| Compound | Case | Theory | Si-N distance (bond to the leaving group) [Å] | Si-O distance (new bond) [Å] | Angle between the new bond and the bond to the leaving group [degrees] |
|---|---|---|---|---|---|
| second intermediate in the aqueous cleavage of the Si-N bond of Si(NH2)3-NH2 (a cluster model of silicon nitride) by H3PO4 with H3O⁺ | 3 further explicit waters, etchant at 1 mol/L, its parts already together, associative path; at this point: adduct | B3LYP-D4/C-PCM | 1.741 | 1.880 | 91 |